Computed values

With DFT-HSE06, we obtain for the B_Si–B_Si center in beta-silicon nitride (#176) (charge -1, spin 1/2, about Cs symmetry, nucleus: N with 1 B at 1.59 Å and 2 Si at 1.73 Å, 2.65 Å from the atom with the most spin, mean of 2 alike) a principal ¹⁴N hyperfine value (smallest in size) of 2.09 MHz, a principal ¹⁴N hyperfine value (middle in size) of 2.13 MHz, a principal ¹⁴N hyperfine value (largest in size) of 5.55 MHz and a core-polarization part of the isotropic ¹⁴N hyperfine coupling of -0.90 MHz.
Calculations on the Sn_Ga–V_Ga center in wurtzite gallium nitride (charge -1, spin 1/2, about C1 symmetry, nucleus: N with 3 Ga at 1.92 to 1.93 Å, with the most spin) with DFT-HSE06 yield a principal ¹⁴N hyperfine value (smallest in size) of -0.90 MHz, a principal ¹⁴N hyperfine value (middle in size) of -0.97 MHz, a principal ¹⁴N hyperfine value (largest in size) of 116 MHz and a core-polarization part of the isotropic ¹⁴N hyperfine coupling of -39.8 MHz.
Calculations on Ge_Al in wurtzite aluminum nitride (charge 0, spin 1/2, about Cs symmetry, nucleus: N with 3 Al at 1.86 to 1.90 Å and 1 Ge at 1.99 Å, 1.99 Å from the atom with the most spin, mean of 2 alike) with DFT-HSE06 (remark: this charge is never the stable one) yield a principal ¹⁴N hyperfine value (smallest in size) of 73.7 MHz, a principal ¹⁴N hyperfine value (middle in size) of 73.8 MHz, a principal ¹⁴N hyperfine value (largest in size) of 93.9 MHz and a core-polarization part of the isotropic ¹⁴N hyperfine coupling of -5.43 MHz.